| Formula | Symmetry | Functional | Remark | ΔHf [eV per atom] |
|---|---|---|---|---|
| ordered CsSn0.5Ge0.5FBr2 | Pm | DFT-HSE06 | - | -1.70 |
| La2MgN2 | I4/mmm | WC | doubtful: it includes the strain energy of another functional's geometry | -1.27 |
| HfNbCu | P4/nmm | PET-MAD-S 1.6 (machine-learned potential) | - | -0.10 |
| SrCaPtAu | F-43m | BLYP | - | -1.04 |